First-principles data

formula; space group; system; method; calculated band gap Eg [eV]
Hf3Zr2MnGaSb2; Amm2; spins alternating (001) planes; HSE06 hybrid DFT; 0.00